Computed values

| formula | symmetry | case | functional | result |
|---|---|---|---|---|
| Rb₂AsP₂ | Fmmm | P_As× center, 50-atom cell | MS-PBEl | calculated widest gap near the Fermi level 1.012 eV; calculated gap between filled and empty levels 1.012 eV |
| Sc₂Ir₃Ga | P3̄m1 | - | PET-MAD-S 1.6 (machine-learned potential) | lowest optical phonon at the zone centre (negative if imaginary) 65.74 cm⁻¹ |